At the HSEsol level, Ag2InGaSe2Te2 in C2 shows a theoretical VBM–CBM gap of 1.02 eV.

According to HSEsol, Co₂PtNi₈ in C2/m has a theoretical VBM–CBM gap of 0.00 eV.

At the r²SCAN level, HfTiNi in Pnma shows a theoretical VBM–CBM gap of 0.00 eV.

At the r²SCAN level, Zr3Ta2AlC2 in P3m1 shows a theoretical VBM–CBM gap of 0.00 eV.

At the HSE level, a (010)-oriented SrAgAl₂Si surface in Imm2 (8.8 Å film) shows a theoretical VBM–CBM gap of 0.00 eV.

At the HISS level, a freestanding sheet of FePb₂C₆N₆ in P-3 (2 layers) shows a theoretical VBM–CBM gap of 5.04 eV.

At the vdW-DF-C09 level, a freestanding sheet of ScCl in R-3m (3 layers) shows a theoretical VBM–CBM gap of 0.00 eV.

According to HSE, LuGaO₃ in R-3c has a theoretical VBM–CBM gap of 5.57 eV.

At the r2SCAN+rVV10 level, a (010)-oriented Ga₂NP surface in Cm (5.3 Å film) shows a theoretical VBM–CBM gap of 1.31 eV.

At the r²SCAN level, a (101)-oriented Ti₅RhSb₂ surface in I4/mcm (4.6 Å film) shows a theoretical VBM–CBM gap of 0.00 eV.

At the HSE level, RbLi₂AcBi₂ in C2/m shows a theoretical VBM–CBM gap of 1.14 eV.

According to r²SCAN, a (101) film of Mg2Y3Sc (about 14 Å thick ({301} on the underlying tetragonal axes)) has a theoretical VBM–CBM gap of 0.00 eV.